- hexagonal MnNiSi: HISS calculated band gap 0.0 eV